Computed values

* LaNiBi (space group F-43m), (110) surface, 9.4 Å film: PET-OMat-S (machine-learned potential) surface energy 0.80 J/m2